First-principles data

PBE run on B3NPAs (space group P3m1) (remark: doubtful: it includes the strain energy of another functional's geometry) finished: formation energy = 0.00 eV/atom